Calculated properties

PBE run on MoTaS4, sheet, fixed MoReS4 cell finished: work function = 5.87 eV
optB86b-vdW run on Sn2SSe2Te, sheet (remark: doubtful) finished: work function = 5.62 eV
PBE run on VWS2Se2, sheet (remark: doubtful) finished: work function = 5.74 eV
PBEsol run on SbVTe4, sheet, in-plane uniaxial ε = +3%, ⊥ shortest lattice translation, other dimensions kept constant finished: work function = 5.07 eV
PBEsol run on C, sheet, +1.6% in-plane biaxial strain (remark: doubtful) finished: work function = 4.44 eV
LDA run on MoReS4, sheet, -1.5% in-plane biaxial strain finished: work function = 4.69 eV
LDA run on ZrSnSe4, sheet finished: work function = 6.04 eV
PBEsol run on FeCoO4, sheet finished: work function = 7.47 eV